DFT results

We ran LC-ωPBE-D3(BJ)/SMD//B3LYP-D4 on the aqueous cleavage of the Si-Si bond of Si(OH)-Si at a corner of a ten-atom cage cut from silicon and capped with H, as on a (111) face (a cluster model of silicon) by water (3 further explicit waters, in pure water, associative path) (remark: this method missed its lab check) and found that its ΔG‡ at 25 °C (maximum rise in G from the reactants or any prior minimum) is 122.5 kJ/mol and its log₁₀(k$_{TST}$/s⁻¹) per bond (pure H₂O, 25 °C) is -8.7. We ran scalar-relativistic r²SCAN on a single gas-phase pair of neutral Cr and Re atoms (lowest electronic state found, positive if the Re end is positive) and found that its permanent dipole moment (PDM) at R = 1.3 Å is -0.09 D, its permanent dipole moment (PDM) at R = 1.4 Å is -0.02 D, its permanent dipole moment (PDM) at R = 1.5 Å is 0.06 D, its permanent dipole moment (PDM) at R = 1.6 Å is -2.21 D, its permanent dipole moment (PDM) at R = 1.8 Å is -0.57 D and its permanent dipole moment (PDM) at R = 2 Å is -0.88 D. We ran LC-ωPBE on a C dangling bond (backed by three C) near the interface of SiO2 on diamond(111) (0.7 Å into the diamond from interface 1, total charge 0, reaction: C• + H2 → C-H + H) (remark: one path at one site in one model; not checked against measurements) and found that its forward activation energy is 0.67 eV, its E$_a$,rev is 0.74 eV and its ΔE$_{rxn}$ is -0.07 eV. We ran ωB97M-V/SMD//B3LYP-D4 on the second transition state in the aqueous cleavage of the Si-Ge bond of Si(GeH3)F2-GeH3 (a cluster model of SiGe) by OH⁻ (3 further explicit waters, etchant at 1 mol/L, associative path; at this point: Si-Ge breaks) and found that its Wiberg bond order (WBO) of the silicon–germanium bond to the leaving group is 0.22, its IAO net charge q(Si) of the central atom is 1.57 e and its IAO-derived partial atomic charge on the Ge being displaced is -0.33 e. We ran B2GP-PLYP-D3(BJ)//ωB97X-D3(BJ) on non-resonant production of the fragment ion pair Cu⁺ + PF$_3$⁻ by electron impact on gaseous Cu(PF$_3$) (remark: not checked against measurements) and found that its thermochemical threshold at 0 K is 8.51 eV. We ran r²SCAN+rVV10 on the clean AlN(10$\bar{1}$0) surface after uptake of 13.0 F atoms/nm² (0.93 nm² cell) (remark: a rebuilt layer, which a real surface needn't reach; not fully relaxed) and found that its E$_{vac}$(modified) − E$_{vac}$(unmodified), each relative to the potential deep in the slab is 1.89 eV. When the Fe$_{i}$-B$_{Si}$ complex in Si (charge +1, spin 2, about Cs symmetry, nucleus: Fe with 1 B at 2.17 Å and 9 Si at 2.44 to 2.87 Å, part of the defect and with the most spin) is calculated with hybrid DFT (HSE06), the net spin within the atom's Voronoi cell is 3.141 electrons, the s-orbital spin population in the atom's PAW sphere is 0.017 electrons, the p-projected spin magnetization within the atom's PAW sphere is 0.019 electrons and the integrated d spin density inside the atomic PAW sphere is 3.081 electrons. When an O atom (bonded to 1 In, 1 Ga and 2 Zn; 2.74 Å from the defect) at an O vacancy holding one H (charge +1; as H on metal; the missing O was bonded to 2 Ga and 1 Zn; nearest metals Ga at 1.8 Å, Ga at 2.0 Å, Zn at 2.7 Å, Zn at 2.9 Å and Zn at 3.2 Å) in a-InGaZnO$_4$ cooled at a rate of 3 × 10¹² K/s is calculated with HSE06 on r²SCAN geometries (remark: such values missed their lab check; a learned potential made the glass; the sign means little, as η is near 1), the electric quadrupole coupling constant C_Q of the O-17 nucleus is 2.58 MHz. When an O atom (bonded to 2 In and 2 Zn; 2.74 Å from the defect) at an O vacancy (charge +2; the missing O was bonded to 3 In and 1 Zn; nearest metals In at 2.1 Å, In at 2.2 Å, Zn at 2.4 Å, In at 2.8 Å and Zn at 3.5 Å) in amorphous oxide with a metal composition of In:Ga:Zn = 1:1:2 is calculated with DFT (r2SCAN) (remark: not checked against measurements; a learned potential made the glass; includes a lasting rearrangement of the glass; without the cell's charged background, about 0.2 eV higher per unit of positive charge; with the core hole its sign may differ), the O 1s binding energy shift in the initial-state approximation, relative to the O mean in the pristine film is 0.28 eV and the O 1s binding energy shift without final-state effects, relative to the same atom in the absence of the defect is -0.12 eV. When an O atom (bonded to 2 In and 2 Zn at 1.90 to 2.48 Å) in amorphous oxide with a metal composition of In:Ga:Zn = 4:2:3 (defect-free, quenched sample 6) is calculated with r²SCAN with semicore states (remark: such values missed their lab check; a learned potential made the glass), the electric quadrupole coupling constant C_Q of the O-17 nucleus is 2.28 MHz. When the gas-phase protolysis WH2Cp2 + HI → WHCp2I + H2 is calculated with r²SCAN-D4//ωB97X-D3(BJ) (remark: the same calculation in ωB97M-V missed its lab check on activation energies), the enthalpy of activation at 298 K (singlet pathway, from separated reactants) is 77.6 kJ/mol. When the reaction Te (adatom) + P (top layer) → Te (top layer) + P (adatom) (an adatom's exchange into the top layer) on clean (110)-oriented GaP surface (1.25 nm² cell) is calculated with r²SCAN+rVV10 (remark: not checked against measurements), the net energy change on reaction, ΔE is 0.80 eV and the ΔE$_r$ to the product at the lowest-energy site found is 0.56 eV. We ran rev-vdW-DF2 on the reaction COH* → OH* + C* on N-terminated ε-TaN(10-11) (remark: not checked against measurements) and found that its energy of reaction with all species adsorbed separately is -1.31 eV. We ran RPBE at r²SCAN's lattice on the N$_{i}$-Si$_{Hf}$ complex in monoclinic HfO$_2$ (space group P2$_1$/c) (charge +3, C1 symmetry, local vibrational mode: the 3rd highest of 4) (remark: its lab check passed, but had no case like this; may lie within the host's longitudinal optical band) and found that its harmonic wavenumber is 827 cm-1. When the reaction SiH4(g) + H* → SiH3* + H2(g) (exchange with a surface group; the two bonds swap partners) at a surface Ge atom next to Si on Si(001)-2x1:H (2.36 nm² cell) is calculated with rev-vdW-DF2//r²SCAN+rVV10 (remark: not checked against measurements), the activation barrier relative to the adsorbed state is 2.28 eV, the E$_{TS}$ − E(separated reactants) is 2.09 eV, the ΔE‡_rev (adsorbed products) is 2.45 eV and the overall activation energy, largest rise from any state to a later one, with desorption included is 2.28 eV. We ran rev-vdW-DF2 on AlHF$_2$* → AlF$_2$* + H* on Al/Rh-terminated RhAl(110) and found that its Al–H distance in the transition state, breaking bond is 2.61 Å, its ν$_{imag}$ of the transition state (magnitude, slab frozen) is 271 cm-1, its Bader charge on the adsorbate in the transition state (net) is 0.08 e and its E$_{ZPE}$(TS) − E$_{ZPE}$(IS) is -0.04 eV.